Calculated properties

[DFT-HSE06] intermetallic Pt5Cu7 (P3m1): DOS within ~0.4 eV of EF = 0.345 states/eV per atom
[PET-OMAD-S (machine-learned potential)] La4AsPSe2 (C2): transverse wave speed cT in a polycrystalline solid = 1.847 km s⁻¹, Debye temperature from elastic constants = 204.6 K
[vdW-DF-cx] TiWNiCu (P4mm), Zr substituting for Ti, 25% Zr (remark: doubtful): total spin magnetic moment of the cell = 0.001 Bohr magnetons, highest spin moment of any atom = 0.000 Bohr magnetons
[DFT-r2SCAN] intermetallic Ti4IrCu (1 1 0) (P4/mmm), 8.5 Å film: E_vac − EF = 4.08 eV
[DFT-HSE06] VTa4NbC6 (P3m1), neutral Ta vacancy (site 1 of 4), 48-atom cell: DOS within ~0.4 eV of EF = 0.271 states/eV per atom
[DFT-r2SCAN] intermetallic La2Pd2Sn (1 0 0) (P4/mbm), 11.7 Å film: surface formation energy = 1.18 J/m²
[DFT (LDA)] intermetallic ScNi5Al4 (P4/mmm), Ag on the Ni site (AgNi) (14-fold site), 1 in 20 (remark: doubtful: it includes the strain energy of another functional's geometry): substitution energy E_sub = 1.57 eV
[DFT-HSE06] L12 VRh3 (1 1 1), 4.3 Å film: DOS within ~0.2 eV of EF = 0.864 states/eV per atom
[HISS] ZnReF6 (R-3), (11-20) surface, 12.9 Å film: total magnetic moment per atom = 0.38 μ_B/atom
[DFT-r2SCAN] Au7AgGa2Sb2 (I4/mmm), neutral Au vacancy (10-fold site), 24-atom cell: mean outward NN displacement Δr around the defect = -0.023 Å, greatest distance moved by any host atom = 0.087 Å
[DFT-PBEsol] BeGeN2, slab model of the (110) surface, about 7 Å thick (on the ordered crystal's own axes), with Cd for the outermost Be: ⟨dNN⟩ = 1.804 Å, z_max − z_min of the atomic positions = 6.876 Å, substituent–host nearest-neighbor distance in the film = 2.172 Å
[DFT-HSE06] Sr2MnGe2O7 (P-421m), neutral Ge-on-Sr antisite, 48-atom cell, from the pure elements: formation energy = 5.22 eV
[DFT-PBEsol] GeSi5C5Sn (Pm), P substituting for Sn, 1 in 4: substitution energy E_sub = -0.95 eV
[N12] In2NP (P3m1), Ge on the In site (GeIn) (site 2 of 6), 1 in 18 (remark: doubtful: it includes the strain energy of another functional's geometry): substitution energy E_sub = -0.53 eV
[DFT-HSE06] HgMg2ZnTe4 (mercury magnesium zinc telluride) (Pmm2): volume per atom = 32.8 Å3/atom
[SevenNet-l3i5 (machine-learned potential)] intermetallic NbFeIrAl (F-43m), neutral Nb vacancy defect (VNb), 32-atom cell, from the pure elements: formation energy = 3.40 eV
[DFT-PBEsol] intermetallic IrCo2Cu2Al5 (0 1 0) (C2/m), 8.0 Å film: DOS within ~0.2 eV of EF = 0.598 states/eV per atom
[DFT-PBEsol] intermetallic MoPt3Ni3 (0001) (P63/m), 10.7 Å film: calculated bandgap = 0.00 eV
[HSE12s] CaIrO4 (calcium iridium oxide) (P21/c), (0 1 0) surface, 5.1 Å film: total magnetic moment per atom = 0.17 μ_B/atom
[PET-OMat-S (machine-learned potential)] Cr3Al4 (I4/mmm): formation energy = -0.11 eV/atom
[DFT-r2SCAN] Cs2AcLaS4 (P2/m), neutral La-on-Ac antisite, 32-atom cell: mean outward NN displacement Δr around the defect = -0.068 Å, greatest distance moved by any host atom = 0.070 Å
[PET-MAD-S 1.6 (machine-learned potential)] CsRbCu2F6 (cesium rubidium copper fluoride) (I422): GH = 21.26 GPa, aggregate Young's modulus Y (VRH) = 54.11 GPa, maximum zone-centre vibrational frequency of the computational cell = 520.8 1/cm, alloy formation enthalpy from the I4/mcm parent compounds CsCuF3 and RbCuF3 = 8.370 meV/atom, Poisson's ratio (Voigt–Reuss–Hill average) = 0.273, longitudinal acoustic velocity (polycrystalline average) = 3.693 km s⁻¹
[TPSS] intermetallic HfFe2Al (P4/mmm), Zr on the Hf site (ZrHf), 12.5% Zr (remark: doubtful: the result may owe much to the strain of another method's geometry): DOS within ~0.4 eV of EF = 0.906 states/eV per atom, spin polarisation near the Fermi level = -42.65 %, total spin magnetic moment of the cell = 5.905 Bohr magnetons, highest spin moment of any atom = 0.693 Bohr magnetons
[DFT-r2SCAN] intermetallic TiNiCu2 (0 1 0) (P21/m), 5.6 Å film: DOS within ~0.2 eV of EF = 0.784 states/eV per atom